DFT results

Task: estimate the MACE-MPA-0 (machine-learned potential) result for Nb3Pb2CaO9 in P-3m1.
Answer: elastic tensor component C11 223.4 GPa, elastic tensor component C12 158.8 GPa, elastic tensor component C13 155.3 GPa, elastic tensor component C33 211.9 GPa and elastic tensor component C44 34.51 GPa

Task: estimate the MACE-MPA-0 (machine-learned potential) result for Ag2Pd5As in I4/mmm (-2.25% (110) biaxial strain) (remark: doubtful: it relaxed to a cell whose proportions differ from the given one's by over 8%).
Answer: V/N 15.9 Å^3/atom

Task: estimate the DD-RSH-CAM result for C20H14N4 in P-1 (external pressure of 3 GPa).
Answer: computed direct gap Eg,dir 3.530 eV

Task: estimate the LDA result for C6Cl2N2S4 in P21/c (+2.4% (001) biaxial strain) (remark: doubtful).
Answer: electron band mass 1.98 mₑ